* reconstructed clean m-HfO2(001) surface, subsequently with O exchanged for 2 F (8.5 per nm²), recoil ejection of HfF from the surface, Hf at z_top − 1.57 Å (z_top = highest atom), HfF kicked as one unit along the outward normal, bonded to the surface via 1 Hf-O and 5 Hf-F, A = 1.06 nm², T = 0 K: HSE06 on r2SCAN geometries (remark: not checked against measurements) frozen-atom removal energy (to take neutral HfF far away with every atom frozen) 21.92 eV